First-principles data

At the HSE06 level, monoclinic Ba5O6 (Cm, no. 8) shows a calculated least direct gap of 3.63 eV.